DFT results

compound & space group & system & functional & result \\
\hline
GeSi9C2 & P3m1 & - & GFN1-xTB (tight binding) & density of states within about 0.4 eV of the Fermi energy 0.072 states/eV per atom; VRH shear modulus G 39.95 GPa; polycrystalline Young's modulus (Hill) 104.4 GPa; second-order elastic constant C11 134.3 GPa; second-order elastic constant C12 66.75 GPa; second-order elastic constant C13 51.17 GPa \\
tetragonal Ta2Co & No. 140 & biaxially strained by -1% in the (001) plane & optB88-vdW & density of states within about 0.4 eV of the Fermi energy 0.912 states/eV per atom \\
D019 ZrNi3 & P63/mmc & Hf substituting for Zr, 25% Hf & DFT (r2SCAN) & density of states within about 0.4 eV of the Fermi energy 0.330 states/eV per atom \\
tetragonal Na2Mn2CS & No. 99 & - & DFT (PBE) & density of states within about 0.4 eV of the Fermi energy 0.581 states/eV per atom; spin polarisation in the vicinity of the Fermi level -19.72 %; maximum local spin moment 1.436 Bohr magnetons \\